{"compound": "regular Si atom (as a self-trapping site) near the interface of HfO2/SiO2 on Si(110)", "system": "0.9 Å into the amorphous SiO2 from interface 2, the first interface of SiO2 with HfO2, at a site bonded to 4 O", "method": "DFT (r2SCAN)", "remark": "one site in one model; shallow levels aren't counted", "stable charge across the gap of Si [e]": 0.00}
{"compound": "an O vacancy near the interface of nitrided SiO2 on Si(110)", "system": "3.4 Å into the amorphous SiO2 from interface 1, at a site bonded to 2 Si", "method": "DFT (r2SCAN)", "remark": "one site in one model; shallow levels aren't counted", "stable charge across the gap of Si [e]": 0.00}
{"compound": "substitutional C on the Si site near the Si(001) surface covered with HfO₂", "system": "in the silicon, 3.2 Å away from interface 1 with HfO₂, top (001) face", "method": "HISS", "remark": "one site in one model; shallow levels aren't counted", "stable charge across the gap of Si [e]": 0.00}
{"compound": "O interstitial near the Si(001) interface with Si₂N₂O", "system": "d = 0.6 Å into Si from interface 2, 2-fold Si coordination for q = 0, 2-fold for q = -2", "method": "DFT (r2SCAN)", "remark": "one site in one model; shallow levels aren't counted; the defect moves or rebonds away from this site", "stable charge across the gap of Si [e]": 0.00}